Computed values

O5Sb2Si [C2/c, #15] by HSE06 -> computed band gap 4.60 eV
Ca2HgSn [Fm-3m, #225] by r2SCAN+rVV10 -> modulus of elasticity in shear 32 GPa, Young's modulus E 77 GPa
Ga3InS5 [P1, #1] by HSE06 -> computed Eg (direct) 3.12 eV, computed band gap with SOC 3.08 eV
ilmenite NaO3Sb by r2SCAN -> magnetization M 0.00 Bohr magnetons per atom